First-principles data

HSE06 on r2SCAN+rVV10 geometries run on Si-substituted HfO2 with the tetragonal P42/nmc structure and an Si cation fraction of 6.25%, stress-free, one quasi-random Hf30Si2O64 cell (remark: not checked against measurements; the tetragonal cell is distorted, and is tetragonal only on average) finished: computed bandgap (counting any defect levels) = 6.24 eV